{"formula": "B1 Li2 Pt3", "sg": "P4332", "case": "(001) surface, 8.4 Å thick film", "xc": "r2SCAN+rVV10", "work function Φ [eV]": 4.50}
{"formula": "PtNiGeSi", "sg": "P21/m", "case": "(010) surface, 7.1 Å film", "xc": "SevenNet-l3i5 (machine-learned potential)", "γ_surf [J/m²]": 1.23}
{"formula": "β-tungsten diphosphide", "case": "neutral P-site vacancy (VP) (4-fold site), in the tungsten-rich limit, using a cell of 36 atoms", "xc": "DFT-r2SCAN", "formation energy E_f [eV]": 2.75}
{"formula": "Al1 As3 Ga2", "sg": "Imm2", "case": "(010) surface, 12.2 Å thick film", "xc": "BLYP+D3(BJ)", "IP [eV]": 4.80}
{"formula": "TiCu2", "sg": "Cmcm", "case": "(001) surface, 8.7 Å film", "xc": "DFT-r2SCAN", "density of electronic states g(E) within roughly 0.2 eV on either side of the Fermi level [states/eV per atom]": 0.619}
{"formula": "Ta2NbN3", "sg": "Pmc21", "case": "neutral B interstitial, 24-atom cell", "xc": "DFT-PBE", "density of electronic states g(E) within roughly 0.4 eV on either side of the Fermi level [states/eV per atom]": 0.243}
{"formula": "Ge1 Mg4 Si1", "sg": "P4/mmm", "xc": "PET-OMat-S (machine-learned potential)", "θ_D^el [K]": 487.3}
{"formula": "Cs2 Hg1 I6 Pd1", "sg": "I4/mmm", "xc": "PW91", "remark": "doubtful", "harmonic average of the effective mass of holes over crystal directions [mₑ]": 1.104}